When the reaction O-H* + Ru(EtCp)2 → O-Ru(EtCp)* + EtCpH (Ru(EtCp)2 = bis(ethylcyclopentadienyl)ruthenium) on Si0.5Ge0.5(100), with OH on each dimer's Si and H on its Ge, on alternate sides of the row (1.22 nm² cell) is calculated with r²SCAN+rVV10 (remark: this method missed its lab check on barriers; one random arrangement of the alloy), the activation barrier (from the adsorbed state) is 2.05 eV and the transition-state energy (relative to the separated reactants) is 1.05 eV.
When the reaction [C6H6N]* + Ru(tmm)(CO)3 → [C6H6N]Ru(tmm)(CO)2* + CO (Ru(tmm)(CO)3 = tricarbonyl(trimethylenemethane)ruthenium) at a full inhibitor layer of aniline (bound by aniline → C6H6N* + H*; 1.7 per nm²), less one molecule per cell, on bare amorphous HfO2 (1.19 nm² cell) is calculated with ωB97M-V//r²SCAN+rVV10 (remark: not checked against measurements; an unconfirmed saddle; one patch of a glass that a learned potential made; the reference layer relaxed to a lower form), the transition-state energy (relative to the separated reactants) is 0.46 eV and the activation barrier (from the adsorbed state) is 1.59 eV.
When the reaction C8H11O3Si* + H2 → C8H12O3Si + H* at a full inhibitor layer of trimethoxy(phenyl)silane (bound by SiPh(OMe)3 + H* → SiC8H11O2* + CH4O; 1.8 per nm²) on amorphous Al2O3 film surface with an areal OH density of 7.2/nm² (1.11 nm² cell, gas at 10 Pa) is calculated with transition-state theory on optB88-vdW//r²SCAN+rVV10 (remark: r2SCAN+rVV10 missed its lab check on layers' densities and losses; crowded by its periodic images; one patch of a glass that a learned potential made; other bonds change too; the slab has a lower form; with estimated vibrations), the log10 of the net rate per site in s⁻¹, ignoring competing reactions (150 °C) is -29.8, the log10 of the net rate per site in s⁻¹, ignoring competing reactions (250 °C) is -22.3, the log10 of the net rate per site in s⁻¹, ignoring competing reactions (350 °C) is -17.3 and the log10 of the net rate per site in s⁻¹, ignoring competing reactions (450 °C) is -13.7.
We ran transition-state theory on r²SCAN+rVV10 on the reaction [C3H4F3S]* + MoCl5 → Cl* + [C3H4F3S]MoCl4 at a full inhibitor layer of CF3C2H4SH (bound by CF3C2H4SH → C3H4SF3* + ½ H2; 5.6 per nm²) on bare TiN(100) (1.78 nm² cell, gas at 10 Pa) (remark: not checked against measurements; from a constrained structure, not a true saddle; the final products' energy is unknown; the top may be a constrained point on the way into the layer; with estimated vibrations) and found that its log10 of the net rate per site in s⁻¹, ignoring competing reactions (250 °C) is -31.3, its log10 of the net rate per site in s⁻¹, ignoring competing reactions (400 °C) is -24.8 and its log10 of the net rate per site in s⁻¹, ignoring competing reactions (550 °C) is -20.7.